DFT results

With PBEsol+D3(BJ), we obtain for perovskite potassium magnesium fluoride [Pm3̄m] a computed maximum gap around the Fermi energy of 7.167 eV and a computed energy gap between occupied and unoccupied states of 7.167 eV.